First-principles data

monoclinic Cu2ZnSiTe2S2 [C2] was studied in DFT (r2SCAN), where its rms displacement along one axis (Si, 0 K) equals 4.9 pm, its rms displacement along one axis (Si, 300 K) equals 8.8 pm, its rms displacement along one axis (S, 0 K) equals 5.0 pm, its rms displacement along one axis (S, 300 K) equals 9.4 pm, its rms displacement along one axis (Cu, 0 K) equals 5.3 pm and its rms displacement along one axis (Cu, 300 K) equals 12.5 pm.

Within r²SCAN+rVV10 and r²SCAN, cubic In3AlAs4 [P-43m] is found to have a strongest infrared line of 334 cm-1, a strongest infrared line's intensity of 882 km/mol, a total infrared intensity of 1924 km/mol and a highest polar longitudinal frequency of 344 cm-1.

Within DFT (r2SCAN), rhombohedral MnIn4SnS8 [R3m] (at a temperature of 300 K) (remark: metallic, and in good metals electrons carry most of the heat; the lattice part leaves out scattering by electrons, so may be too high) is found to have a lattice thermal conductivity of 2.2 W/(m K), an isotopically pure lattice thermal conductivity of 2.2 W/(m K), a lattice thermal conductivity in 100 nm grains of 1.4 W/(m K), a lattice thermal diffusivity of 1.3 mm²/s, an isochoric heat capacity of 1.67 MJ/(m³ K) and a heat capacity weighted anharmonic linewidth percent of frequency of 3.3.

rhombohedral Ba4Nb2WO12 [R3m] was studied in DFT (r2SCAN), where its volume equals 14.3 Å³ per atom.

Y3InS6 [Pnnm] (at 300 K) was studied in DFT (r2SCAN), where its median free path (heat carriers) equals 7.6 nm, its median speed (heat carriers) equals 2.2 km/s and its median lifetime (heat carriers) equals 3.5 ps.

Negative charge carriers (e⁻) in antifluorite Rb2S [Fm-3m] was studied in r²SCAN + spin-orbit coupling, where its Seebeck coefficient at 300 K (doping 1e+18 per cm³) equals -362 μV/K, its Seebeck coefficient at 300 K (doping 1e+19 per cm³) equals -176 μV/K and its Seebeck coefficient at 300 K (doping 1e+20 per cm³) equals -51 μV/K.

monoclinic MgBeSe2 [Cm] (at a temperature of 600 K) was studied in DFT (r2SCAN), where its frequency below which heat is carried (50%) equals 59 cm-1 and its frequency below which heat is carried (90%) equals 136 cm-1.

Negative charge carriers (e⁻) in scheelite-type BaWO4 was studied in HSE06 + spin-orbit coupling, where its Seebeck coefficient at 300 K (doping 1e+18 per cm³) equals -677 μV/K, its Seebeck coefficient at 300 K (doping 1e+19 per cm³) equals -480 μV/K, its Seebeck coefficient at 300 K (doping 1e+20 per cm³) equals -288 μV/K and its Seebeck coefficient at 300 K (doping 1e+21 per cm³) equals -132 μV/K.

Within DFT (r2SCAN), L10 FePt [P4/mmm] is found to have a mean linear thermal expansion (100 K) of 8.3 ppm/K, a mean linear thermal expansion (200 K) of 10.9 ppm/K, a mean linear thermal expansion (300 K) of 11.6 ppm/K, a mean linear thermal expansion (400 K) of 11.8 ppm/K, a mean linear thermal expansion (500 K) of 12.0 ppm/K and a mean linear thermal expansion (700 K) of 12.2 ppm/K.

Within DFT (r2SCAN), orthorhombic LiVO2(TeO3) [P2_12_12_1] is found to have a largest shear thickness coupling k2 of 7.4 %, a largest clamped film e31f of 0.77 C/m² and a largest harvesting figure of 3.2 GPa.

ScAuGe [F-43m] (at 600 K) was studied in DFT (r2SCAN), where its lattice thermal conductivity equals 6.5 W/(m K), its isotopically pure lattice thermal conductivity equals 6.5 W/(m K), its lattice thermal conductivity in 100 nm grains equals 3.3 W/(m K), its lattice thermal diffusivity equals 3.2 mm²/s, its isochoric heat capacity equals 2.02 MJ/(m³ K) and its heat capacity weighted anharmonic linewidth percent of frequency equals 2.1.

Within DFT (r2SCAN), rhombohedral CaTi(BO3)2 [R-3] (at a temperature of 600 K) is found to have a frequency below which heat is carried in 100 nm grains (50%) of 117 cm-1 and a frequency below which heat is carried in 100 nm grains (90%) of 314 cm-1.

Sn2Se3 [Cc] (at 300 K) was studied in r²SCAN+rVV10, where its frequency below which heat is carried in 100 nm grains (50%) equals 27 cm-1 and its frequency below which heat is carried in 100 nm grains (90%) equals 83 cm-1.

Within DFT (r2SCAN), monoclinic AuPO4 [C2/c] (at a temperature of 300 K) is found to have a lattice thermal conductivity of 12 W/(m K), an isotopically pure lattice thermal conductivity of 12 W/(m K), a lattice thermal conductivity in 100 nm grains of 6.8 W/(m K), a lattice thermal diffusivity of 6.3 mm²/s, an isochoric heat capacity of 1.91 MJ/(m³ K) and a heat capacity weighted anharmonic linewidth percent of frequency of 1.3.

Within DFT (r2SCAN), triclinic BaZnP2O7 [P-1] is found to have a rms displacement at 298 K (P, a) of 0.078 Å, a rms displacement at 298 K (P, b) of 0.090 Å, a rms displacement at 298 K (P, c) of 0.077 Å, a rms displacement at 298 K (O, a) of 0.104 Å, a rms displacement at 298 K (O, b) of 0.114 Å and a rms displacement at 298 K (O, c) of 0.099 Å.

hexagonal Sr2(NO3)(OH)3 [P-62m] was studied in DFT (r2SCAN) (remark: signs depend on the cell's orientation), where its Pockels coefficient (r11) equals 0.08 pm/V.